Simulation summary

When the (0001) surface of Ta2BS in P63/mmc is calculated with r2SCAN, the WF is 5.11 eV.
We ran r2SCAN on a (110) slab of NiPdSi2 in Pmc21 (ISPIN = 1) and found that its WF is 4.78 eV.